Simulation summary

revPBE+D3 run on chalcostibite CuSbS₂ finished: high-frequency dielectric constant ε_∞ = 15.0
revPBE run on perovskite SnBaO₃ finished: high-frequency dielectric constant ε_∞ = 5.42 [observed: electronic permittivity 3.3 (cubic perovskite, single crystal)]
r2SCAN run on cubic MoAg₂O₄ (space group #227) finished: high-frequency dielectric constant ε_∞ = 4.79
HSE06 run on trirutile Ta₂CoO₆, geometry optimized at the r²SCAN+U level (remark: on the structure from r²SCAN+U) finished: high-frequency dielectric constant ε_∞ = 4.81
HSE06+D3 run on InI (space group Cmcm) finished: high-frequency dielectric constant ε_∞ = 9.49 [observed: electronic permittivity 7.7]
PBE0 run on wolframite-type WMgO₄ (space group #13) finished: high-frequency dielectric constant ε_∞ = 3.87
B3LYP run on B2 TlCl finished: high-frequency dielectric constant ε_∞ = 4.22 [observed: electronic permittivity 5.1 (table mostly at 300 K)]
r²SCAN0 run on monoclinic BaTe₄O₉ (space group #15) finished: high-frequency dielectric constant ε_∞ = 3.68
HSE06 run on cochromite (Cr₂CoO₄), geometry optimized at the r²SCAN+U level (remark: on the structure from r²SCAN+U) finished: high-frequency dielectric constant ε_∞ = 4.70
r²SCAN+D3 run on zincospiroffite (Zn₂Te₃O₈) finished: high-frequency dielectric constant ε_∞ = 4.13
HSE06+D3 run on mullite-type Mn₂BiO₅ finished: high-frequency dielectric constant ε_∞ = 6.19
r²SCANh run on tremolite (Ca₂Mg₅Si₈O₂₄H₂) finished: high-frequency dielectric constant ε_∞ = 2.57